DFT results

monoclinic AuCu3Sn4 (space group P2/m) (uniaxially strained by +3% along [100]) was studied in PBEsol, where its E(ε) − E(0) equals 6.365 meV/atom and its applied uniaxial stress (σ > 0 for tension) equals 3.590 GPa.